Calculated properties

Crystal & Symmetry & System & Theory & Remark & Result \\
\hline
defect chalcopyrite CdIn$_2$Se$_4$ & - & +1.2% biaxial strain in the (100) plane & PBE & - & energy relative to the unstrained cell 0.668 meV/atom; mean in-plane stress, positive in tension 0.399 GPa \\
GeSSe & - & ultrathin sheet, +2% biaxial strain in its plane & PBEsol & - & energy relative to the unstrained cell 7.379 meV/atom; mean in-plane stress, positive in tension 1.932 N/m \\
In$_3$P$_2$As & P3m1 & -2% biaxial strain in the (0001) plane & LDA & - & energy relative to the unstrained cell 9.820 meV/atom; mean in-plane stress, positive in tension -2.991 GPa \\
B2 RuAl & Pm$\bar{3}$m & +2.4% biaxial strain in the (001) plane & MACE-MPA-0 (machine-learned potential) & - & energy relative to the unstrained cell 18.61 meV/atom; mean in-plane stress, positive in tension 8.731 GPa \\
HfGe$_2$SiO$_8$ & Cmmm & +2.4% uniaxial strain along [010] & MACE-MPA-0+D3(BJ) (machine-learned potential) & - & energy relative to the unstrained cell 7.819 meV/atom; uniaxial stress, positive in tension 10.23 GPa \\
CsSnClIBr & P4/mmm & +1.2% uniaxial strain along [100] & PET-OMAD-S (machine-learned potential) & - & energy relative to the unstrained cell 0.767 meV/atom; uniaxial stress, positive in tension 0.516 GPa \\
hexagonal LaCl$_3$ & - & +3.6% biaxial strain in the (0001) plane, other dimensions held & PBE & - & energy relative to the unstrained cell 10.50 meV/atom; mean in-plane stress, positive in tension 1.683 GPa \\
alpha-Li$_2$O & - & +2% biaxial strain in the (111) plane & r2SCAN & - & energy relative to the unstrained cell 1.794 meV/atom; mean in-plane stress, positive in tension 3.193 GPa \\
TaNbW$_2$O$_8$ & Cmm2 & +2% biaxial strain in the (010) plane & PET-OMat-S (machine-learned potential) & doubtful: it relaxed to a cell whose proportions differ from the given one's by over 8% & energy relative to the unstrained cell 14.74 meV/atom; mean in-plane stress, positive in tension 8.969 GPa \\
CaMg2As2 & P-3m1 & +1.6% biaxial strain in the (0001) plane & PET-OMat-S+D3(BJ) (machine-learned potential) & - & energy relative to the unstrained cell 4.421 meV/atom; mean in-plane stress, positive in tension 1.904 GPa \\
MnFe$_2$PdB$_2$ & Cmm2 & +2% biaxial strain in the (100) plane & PET-OMat-S (machine-learned potential) & - & energy relative to the unstrained cell 7.579 meV/atom; mean in-plane stress, positive in tension 6.061 GPa \\
W$_5$Mo$_2$ & Fmmm & +3% biaxial strain in the (001) plane, other dimensions held & EAM (force field) & - & energy relative to the unstrained cell 56.78 meV/atom; mean in-plane stress, positive in tension 17.77 GPa \\
Zn$_2$SnGeO$_6$ & R3 & +1% uniaxial strain along [0001] & rigid-ion Morse (force field) & - & energy relative to the unstrained cell 0.743 meV/atom; uniaxial stress, positive in tension 2.272 GPa \\
SnGeHf$_2$O$_6$ & - & ultrathin sheet, +1.5% biaxial strain in its plane & r2SCAN & doubtful: two programs disagree under PBEsol & energy relative to the unstrained cell 4.900 meV/atom \\
high quartz (SiO$_2$) & - & +2.4% biaxial strain in the (0001) plane, other dimensions held & Tersoff (force field) & - & energy relative to the unstrained cell 11.66 meV/atom; mean in-plane stress, positive in tension 5.259 GPa \\
Al$_2$RuFeO$_6$ & R3 & +0.75% biaxial strain in the (0001) plane & PET-OMat-S (machine-learned potential) & - & energy relative to the unstrained cell 1.309 meV/atom; mean in-plane stress, positive in tension 2.829 GPa \\
Ta$_3$WMo$_2$ & Amm2 & -2.25% uniaxial strain along [010], other dimensions held & EAM (force field) & - & energy relative to the unstrained cell 10.32 meV/atom; uniaxial stress, positive in tension -8.973 GPa \\
BN & Fmm2 & -3% uniaxial strain along [001], other dimensions held & GFN1-xTB (tight binding) & - & energy relative to the unstrained cell 22.93 meV/atom; uniaxial stress, positive in tension -27.05 GPa \\
rutile-type ZrO2 & P42/mnm & +1.2% biaxial strain in the (100) plane & r2SCAN & - & energy relative to the unstrained cell 3.304 meV/atom; mean in-plane stress, positive in tension 3.526 GPa \\
cubic Ag$_2$O & Pn$\bar{3}$m & -1.5% biaxial strain in the (001) plane & PET-OMat-S (machine-learned potential) & - & energy relative to the unstrained cell -0.122 meV/atom; mean in-plane stress, positive in tension -0.052 GPa \\
Ruddlesden–Popper Li$_2$SrNb$_2$O$_7$ & I4/mmm & +2% biaxial strain in the (001) plane & PET-OMat-S (machine-learned potential) & - & energy relative to the unstrained cell 8.935 meV/atom; mean in-plane stress, positive in tension 5.701 GPa \\
Mg$_2$AsI & P3m1 & -2.25% biaxial strain in the (10-10) plane & PBE & - & energy relative to the unstrained cell 7.949 meV/atom; mean in-plane stress, positive in tension -2.136 GPa \\
InGaAlSb$_3$ & P3m1 & +1.5% uniaxial strain along [1-100] & PW91 & - & energy relative to the unstrained cell 1.409 meV/atom; uniaxial stress, positive in tension 0.956 GPa \\
orthorhombic NiSi & Pnma & +2.4% uniaxial strain along [001], other dimensions held & CHGNet 0.3.0 (machine-learned potential) & doubtful: it relaxed to a cell whose proportions differ from the given one's by over 8% & energy relative to the unstrained cell 3.308 meV/atom; uniaxial stress, positive in tension 3.467 GPa \\